Simulation summary

When acetylacetonate release SiCl₃OC(CH₃)(CHC(CH₃)(O))* → acac* + SiCl₃* on mixed Co/Si-terminated CoSi₂(110) (acac: acetylacetonate) is calculated with r2SCAN+rVV10//rev-vdW-DF2 (remark: the same calculation in rev-vdW-DF2 missed its lab check; a lower, chelated state may have been missed; only an estimate, as no saddle converged), the Ea from the adsorbed reactant is 0.53 eV.
When the reaction SiCl4* → SiCl3* + Cl* on Co/Si-terminated CoSi(100) precovered with 6.8 Cl per nm² (1.17 nm² cell) is calculated with r2SCAN+rVV10//rev-vdW-DF2 (remark: the same calculation in rev-vdW-DF2 missed its lab check on clean surfaces' barriers; the surface itself rearranges; the layer rearranges into a higher form than its reference, and a lower one may exist; DFT didn't follow the whole path; the slab's lower magnetic state isn't used), the Ea from the adsorbed reactant is 1.87 eV and the saddle-point energy with respect to the gaseous reactant is 1.46 eV.
When the reaction Ru(acac)3* → Ru(acac)2* + acac* on Ru(0001) precovered with 5.7 NH per nm² (1.59 nm² cell, acac: acetylacetonate) is calculated with r2SCAN+rVV10//rev-vdW-DF2 (remark: the same calculation in rev-vdW-DF2 missed its lab check on clean surfaces' barriers; the barrier may be far too high, as the path may not begin at the reactant's lowest pose; DFT didn't follow the whole path), the Ea from the adsorbed reactant is 0.89 eV.
When the decomposition CH₃NH* → CH₃* + NH* on MoSi₂(110) (tetragonal, Mo/Si-terminated) is calculated with rev-vdW-DF2 (remark: this method missed its lab check), the Ea from the adsorbed reactant is 1.56 eV.
We ran optB88-vdW//rev-vdW-DF2 on the Si₂Cl₆* → 2 SiCl₃* step on the Si-terminated NbSi₂(101̄2) surface at a precoverage of 6.5 CH₃ per nm² (lateral cell area: 1.53 nm²) (remark: the same calculation in rev-vdW-DF2 missed its lab check on clean surfaces' barriers; the surface itself rearranges; the layer rearranges into a higher form than its reference, and a lower one may exist; may include a further rebuilding of the surface; further bonds break past the saddle) and found that its Ea from the adsorbed reactant is 1.72 eV.
We ran RPBE//rev-vdW-DF2 on the elementary step AlF₂I* + * → AlFI* + F* on NiAl(100) with Al termination and found that its Ea from the adsorbed reactant is 0.46 eV and its saddle-point energy with respect to the gaseous reactant is -1.66 eV.
We ran optB88-vdW//rev-vdW-DF2 on the surface reaction Mo(C₆H₆)₂_ads → Mo(C₆H₆)_ads + C₆H₆_ads on Mo₅Si₃(110), Si termination (remark: the same calculation in rev-vdW-DF2 missed its lab check; the path may rise further; only an estimate, as no saddle converged) and found that its Ea from the adsorbed reactant is 2.28 eV and its saddle-point energy with respect to the gaseous reactant is 1.08 eV.
We ran RPBE//rev-vdW-DF2 on the reaction Si3H8* → SiH3SiH2* + SiH3* on Si-terminated IrSi(011) (axes b < a < c) precovered with 5.1 F per nm² (1.57 nm² cell) (remark: an adsorbed state may be short-lived; it may split as it lands; the surface itself rearranges; only an estimate, as no saddle converged; further bonds break past the saddle; the reactant is unbound in this method, so this means little) and found that its Ea from the adsorbed reactant is 0.55 eV.